| crystal | symmetry | case | theory | ΔEf [eV/atom] | experiment |
|---|---|---|---|---|---|
| RaZnBi2 | I4/mmm | - | r2SCAN+rVV10 | -0.55 | - |
| Sm2SF4 | R-3m | - | DFT (PBE) | -3.60 | - |
| tetragonal Rb2KScF6 | - | - | r2SCAN meta-GGA | -3.58 | - |
| Cs3Sb2Te3 | P-1 | spin-restricted | r2SCAN+rVV10 | -0.77 | - |
| BaMg3Se4 | P-3m1 | - | r2SCAN meta-GGA | -1.59 | - |
| TlMn3O6 | Cmcm | - | r2SCAN meta-GGA | -1.85 | - |
| Y2Th5O13 | P1 | - | r2SCAN meta-GGA | -4.05 | - |
| half-Heusler lithium zinc phosphide | - | - | r2SCAN meta-GGA | -0.66 | - |
| Ca5Lu4O11 | C2/m | - | r2SCAN meta-GGA | -3.50 | - |
| KMn4NCl6 | P-42_1m | - | r2SCAN+U | -1.43 | - |
| NaPdGe | P2_13 | - | r2SCAN meta-GGA | -0.24 | - |
| Na2TiMoO6 | R3 | - | r2SCAN meta-GGA | -2.51 | - |
| NaMgI3 | R-3 | - | r2SCAN meta-GGA | -1.30 | - |
| LiGaSi2N4 | Pmn2_1 | - | HSE06 hybrid DFT | -1.02 | - |
| Ca2CuUO6 | P2/m | - | r2SCAN+U | -2.84 | - |
| R-manganese(IV) oxide | - | - | DFT (PBE) | -1.68 | formation enthalpy -1.797 eV/atom (orthorhombic, 298 K) |
| K3BiO3 | Cm | spin-restricted | r2SCAN meta-GGA | -1.47 | - |
| CaBe(CO3)2 | C2 | - | HSE06 hybrid DFT | -2.13 | - |
| Os2VGa | Fm-3m | - | r2SCAN meta-GGA | -0.32 | - |
| Ba2CoSbO6 | Fm-3m | spin-restricted | r2SCAN+U | -2.16 | - |
| RbFeSe2 | C2/c | - | r2SCAN meta-GGA | -0.95 | - |
| Na3AuV2O4 | P-3m1 | - | DFT (PBE) | -1.66 | - |
| CuCo2O3 | P-3m1 | - | r2SCAN+U | -1.00 | - |
| ordered TiTa0.5Nb1.5 | P4mm | - | DFT (PBE) | 0.04 | - |
| Hf3Au2 | P4/nmm | - | r2SCAN meta-GGA | -0.48 | - |
| Ac2O2Se | P2_1/m | - | DFT (PBE) | -3.04 | - |
| Sr2FeRuO6 | P4/mbm | - | r2SCAN meta-GGA | -2.20 | - |
| SrFe2O4 | Ama2 | - | PBE+U | -2.13 | - |
| C36 ScFe2 | P6_3/mmc | - | r2SCAN meta-GGA | -0.16 | - |
| calcium difluoride | Pnma | spin-restricted | r2SCAN meta-GGA | -4.21 | CaF2 (fluorite, Fm-3m): formation enthalpy -1219.6 kJ/mol, or -4.2134 eV/atom (298.15 K) |
| FrSrSb | P-6m2 | - | r2SCAN+rVV10 | -0.70 | - |
| dibromogermane | C2/c | - | rev-vdW-DF2 | -0.24 | - |